DFT results

An In atom (bonded to 3 As at 2.57 to 2.58 Å; 3.1 Å from the defect's centre; 3.7 Å into the In0.5Ga0.5As from the interface) at an As vacancy (charge +1; 1.9 Å into the In0.5Ga0.5As from the interface) in a stack of Al2O3/cation-terminated In0.5Ga0.5As(001) was studied in HSE06 ΔSCF (remark: atoms' shifts narrowly missed their lab check; one small model of the interface; the alloy is an ordered stand-in; not converged with the cell's size), where its In 3d BE shift vs. the same atom without the defect equals 0.58 eV.

A free-standing 0.66 nm thick (111) film of Rh (Fm-3m) (3 atomic layers, with 8 F atoms/nm² adsorbed in an ordered layer on the top face) was studied in r²SCAN (remark: this method missed its lab check on elements' work functions), where its average work function of the top and bottom surfaces equals 5.89 eV.

the gas-phase dissociative electron attachment e⁻ + Mn(EtCp) → Mn + EtCp⁻ was studied in PBE0-D3(BJ)//ωB97X-D3(BJ) (remark: not checked against measurements), where its thermodynamic energy threshold E_thr at 0 K equals 0.88 eV.

Within CCSD(T)//ωB97X-D3(BJ), the gas-phase dissociation GeMeI3 → GeI3 + CH3 (remark: not checked against measurements) is found to have a BDE at 0 K of 3.01 eV.

the reaction Mo(C6H6)2* → Mo(cyclo[CCHCHCHCHCH])(C6H6)* + H* on Mo(110) was studied in harmonic transition-state theory on r2SCAN+rVV10//rev-vdW-DF2 (remark: the same calculation in rev-vdW-DF2 missed its lab check on barriers), where its lg(k_fwd/s⁻¹) at 200 °C equals 7.1, its lg(k_fwd/s⁻¹) at 300 °C equals 8.2, its lg(k_fwd/s⁻¹) at 400 °C equals 9.0, its log10(k_rev/s⁻¹) at 300 °C, per site at unit coverages equals -26.5 and its log10 of the reaction probability per gas-surface collision at 300 °C equals 0.0.

Within GGA-PBEsol, anatase TiO2 with 1 Ca for Ti and 2 F for O in 8 formula units (lowest arrangement found, stress-free, space group P-42m, the ideal anatase cell's axes a ≤ b) (remark: the same calculation in PBEsol on the r2SCAN+rVV10 structure missed its lab check) is found to have an ε∞ along a of 5.58, an ε^∞_bb of 5.58 and a high-frequency dielectric constant along c of 5.26.

An O atom (bonded to 2 Ga and 1 Zn; 2.88 Å from the defect) at an O vacancy (charge +2; the missing O was bonded to 1 Ga and 3 Zn; nearest metals Zn at 2.2 Å, Ga at 2.5 Å, Zn at 2.6 Å, Zn at 2.7 Å and Zn at 3.4 Å) in amorphous In-Ga-Zn oxide (In:Ga:Zn = 1:3:6) was studied in HSE06 on r2SCAN geometries (remark: such values missed their lab check; a learned potential made the glass), where its ¹⁷O quadrupolar coupling constant C_Q equals 5.82 MHz.

MoCl5 adsorbed on a full inhibitor layer of acetylacetone (enol) (bound by Hacac → C5H7O2* + ½ H2; 2.7 per nm²), less one molecule per cell, on clean cobalt (0001) surface (supercell area 1.47 nm², p_gas = 10 Pa) was studied in transition-state theory on rev-vdW-DF2//r2SCAN+rVV10 (remark: not checked against measurements; the inhibitors move aside, over an unknown barrier; with estimated vibrations), where its log10 of the equilibrium fractional coverage by the intact molecule at 400 °C, ignoring reactions equals 0.0.

Within HSE06+rVV10 on r2SCAN+rVV10 geometries, one Ru adatom on freestanding perfect 1H-MoS2 monolayer with the in-plane lattice expanded by 4% biaxially (initial adsorption site, periodic layer of 81 atoms per supercell) is found to have a HOMO energy relative to the vacuum level on the atom's side of -5.50 eV and a LUMO energy referenced to vacuum at the atom-bearing face of -4.68 eV.

An O atom (bonded to 3 In and 1 Zn; 2.55 Å from the defect) at interstitial H (charge -1; as H on metal; nearest metals In at 1.9 Å, In at 1.9 Å, In at 2.4 Å, Zn at 2.7 Å and In at 3.0 Å) in a-In–Ga–Zn–O with cation ratio In:Ga:Zn = 10:1:1 was studied in r²SCAN (remark: such values missed their lab check; a learned potential made the glass; usually not the lowest form at this charge), where its ¹⁷O quadrupolar coupling constant C_Q equals 2.15 MHz and its quadrupole asymmetry parameter η equals 0.64.

Within rev-vdW-DF2, boron incorporated at one Al lattice site 2.3 Å beneath the Al-terminated (001) surface of CuAl2 (θ) (boron relaxes away from the ideal site) (remark: metastable, as a structure with a displaced host atom lies lower) is found to have a B height above the topmost atoms of the clean surface of -0.91 Å, an off-center displacement of B of 1.43 Å, a B–Al nearest-neighbour distance of 2.17 Å, a B–Cu nearest-neighbour distance of 2.20 Å, a q_Bader(B) of -1.87 e and a largest shift in a host atom's position of 0.40 Å.

Within ωB97X-D3(BJ), the transition state of the gas-phase protolysis CoCp2 + N2H4 → Co(NH2NH)Cp + CpH (reaction path with 2S+1 = 2) is found to have an unsigned imaginary frequency νi of 617 cm-1, a net Hirshfeld charge on the first reactant moiety of 0.05 e and an excess of spin-up over spin-down electrons on the first reactant's atoms of 1.03.